DFT results

With DFT (r2SCAN), we obtain for Zn₄BeS₃Se₂ in R3m an ε(0) of 9.

With DFT (PBEsol), we obtain for ordered AlAs₀.₂₅Sb₀.₇₅ in P3m1 (remark: without LO-TO splitting) a highest-frequency Γ mode without LO–TO splitting of 351 cm-1.

With PBEsol+D3(BJ), we obtain for AsSCl in P63mc an orientationally averaged effective hole mass (harmonic average) of 0.985 m₀.

Calculations on ordered Cd₀.₇₅Mg₀.₂₅Se₀.₅Te₀.₅ in P3m1 with DFT (r2SCAN) yield a conduction-band effective mass of 0.13 m₀.

Calculations on D022 TaNi3 in I4/mmm (-3.6% biaxial strain in the (001) plane, other dimensions held) with DFT (r2SCAN) yield an average nearest-neighbor distance of 2.453 Å, a distance from tantalum to the closest atom in its first coordination shell of 2.453 Å and a longest Ta bond length in the first coordination shell of 2.539 Å.

With DFT (r2SCAN), we obtain for YZrNi4Al2 in P-6m2 (on the lattice of ScZrNi4Al2) an average nearest-neighbor distance of 2.484 Å and an average Y-site bond length (8 nearest neighbors) of 2.768 Å.

With DFT (r2SCAN), we obtain for Hf₂N₂O in I4/mmm a compression modulus of 173 GPa.

With DFT (PBEsol), we obtain for CaCuNiP₂ (calcium copper nickel phosphide) in I-4m2 a V/N of 14 Å³ per atom.

With DFT (PBEsol), we obtain for the Mg-La-Cu-Zn compound MgLaCuZn in F-43m a compression modulus of 63 GPa.

With DFT (r2SCAN), we obtain for the Ti-Rh-Ni compound TiRh₂Ni in P4/mmm a lowest q = 0 optical phonon frequency ν_opt (minus sign if imaginary) of 171.0 cm-1.

Calculations on TiTaSe (titanium tantalum selenide) in P4/nmm with r²SCAN+D3(BJ) yield an average DOS within approximately ±0.4 eV of the Fermi level of 0.549 states/eV per atom.

With LAK, we obtain for TaVPd₂Si₄ (tantalum vanadium palladium silicide) in P4/mmm a formation enthalpy of -0.1 eV/atom.

Calculations on the Ag-Au-In compound AgAuIn₄ in P4/mmm with DFT (LDA) yield an average DOS within approximately ±0.2 eV of the Fermi level of 0.377 states/eV per atom.

With DFT (PBEsol), we obtain for the Nb-Pt-Cu compound NbPtCu₄ in F-43m ((110)-plane biaxial strain: -1.6%) a V/N of 12 Å³ per atom.

Calculations on SrCa2N2 in P-3m1 with GLLB-SC yield a calculated Eg^dir of 3.971 eV.

Calculations on ordered Ba₀.₅Sr₀.₅CaSn in Pmn2₁ with hybrid DFT (HSE06) yield a frequency of the highest optical mode at Γ in the computed cell of 178.9 cm-1 and an E_mix (ref. BaCaSn and SrCaSn, both Pnma) of 3.127 meV per atom.

With DFT (r2SCAN), we obtain for Sc4Al3N7 in R3m a conduction-band effective mass of 0.41 m₀.

With DFT (r2SCAN), we obtain for MoRuIrO6 in P3m1 (+0.5% biaxial strain in the (0001) plane) (remark: without LO-TO splitting) a highest-frequency Γ mode without LO–TO splitting of 620 cm-1.

With DFT (r2SCAN), we obtain for CuPtF6 in R-3 (remark: without LO-TO splitting) a highest-frequency Γ mode without LO–TO splitting of 572 cm-1.

Calculations on TiZrWN₃ (titanium zirconium tungsten nitride) in P-6 (in the TiNbWN₃ lattice) with DFT (r2SCAN) yield an average nearest-neighbor distance of 2.159 Å and an average Zr-site bond length (6 nearest neighbors) of 2.249 Å.

With PBEsol+DMFT, we obtain for the Fe-Ru-Co-Ga compound FeRu₂Co₃Ga₆ in C2/m a largest long-lived d-shell local moment in the paramagnetic state of 0.500 Bohr magnetons, a max. d-shell μ_inst of 1.765 Bohr magnetons and a ratio of the quasiparticle effective mass to the band mass of 1.473.

With HLE17, we obtain for ordered In₀.₂₅Ga₀.₂₅Al₀.₅Sb in Amm2 (remark: doubtful: the gap is so narrow that the bands may be inverted) a conduction-band effective mass of 0.03 m₀.

Calculations on ordered HfPtSTe₂.₅Se₀.₅ in Cm with BEEF-vdW yield a formation enthalpy of -0.6 eV/atom.

With r²SCAN+D3(BJ), we obtain for Ca6PtAg in Amm2 an average DOS within approximately ±0.2 eV of the Fermi level of 0.719 states/eV per atom.

With DFT (PBEsol), we obtain for NaAlS₂ (sodium aluminum sulfide) in P-3m1 (remark: doubtful) an orientationally averaged effective hole mass (harmonic average) of 0.760 m₀.

Calculations on Cu2Ga2STe3 in C2 (+1.8% shear strain between [100] and [010]) with DFT (PBEsol) (remark: without LO-TO splitting) yield a highest-frequency Γ mode without LO–TO splitting of 307 cm-1.

With GFN1-xTB (tight binding), we obtain for In₃PAs₂ in Imm2 a lowest q = 0 optical phonon frequency ν_opt (minus sign if imaginary) of 26.27 cm-1.

Calculations on Sr2Au3Sn in R-3m with r²SCAN+D3(BJ)-ATM+SOC yield an average DOS within approximately ±0.2 eV of the Fermi level of 0.407 states/eV per atom.

With r²SCAN+rVV10+SOC, we obtain for ordered Sn₀.₅Ge₁.₅Pb₃ in I-4m2 a formation enthalpy of 0.2 eV/atom.

With hybrid DFT (HSE06), we obtain for PdCuAsS in P4/nmm a calculated band-gap energy of 0.0 eV.

With r²SCAN+SOC, we obtain for the W-Pt compound WPt₅ in P-62m (at 1.5 GPa) a V/N of 15 Å³ per atom.

Calculations on ordered Sr₂SnTe₀.₅Se₂.₅ in C2/m with DFT (PBEsol) yield a V/N of 30 Å³ per atom.